Calculated properties

| Compound | Symmetry | System | Method | Remark | Result |
|---|---|---|---|---|---|
| FeSi-type RuSi | - | Au interstitial | DD-RSH-CAM | an unsure finite-size correction; a lower state may be missing; spin-orbit coupling matters here, and is left out; less sure for a partly filled d or f shell; a charge may not be stable; this method missed its lab check | (1+/0) charge transition level above the VBM 0.09 eV; (1+/0) charge transition level below the CBM 0.38 eV; (0/1-) charge transition level above the VBM 0.25 eV; (0/1-) charge transition level below the CBM 0.22 eV |
| tetragonal ordered Mg0.5Zn0.5Se | #115 | Sn at the Zn position, an ordered alloy | HSE | the host's gap may be too narrow | (2+/1+) charge transition level above the VBM 1.33 eV; (2+/1+) charge transition level below the CBM 1.61 eV; (1+/0) charge transition level above the VBM 1.63 eV; (1+/0) charge transition level below the CBM 1.31 eV |
| Hf_Se defect in a free-standing 2H-MoSe2 monolayer | - | - | dielectric-dependent range-separated hybrid r2SCAN | the defect holds the carrier little better than the perfect sheet does; such values missed their lab check | (0/1-) charge transition level above the VBM 2.44 eV; (0/1-) charge transition level below the CBM 0.00 eV; (0/-1) transition level referenced to vacuum -3.55 eV |
| cubic ordered Ga0.25Al0.75P | #215 | N interstitial, an ordered alloy | G₀W₀@r2SCAN + r2SCAN relaxation energies | a lower state may be missing; a charge may not be stable; not converged with the cell's size; not checked against measurements | (2+/1+) charge transition level above the VBM 0.00 eV |